Simulation summary

Within r2SCAN+rVV10, L21 Cu2HfAl is found to have a net magnetic moment μ of 0.0 μB/atom.
Within r2SCAN meta-GGA, Ga27As26P (F-43m) is found to have a net magnetic moment μ of 0.0 μB/atom.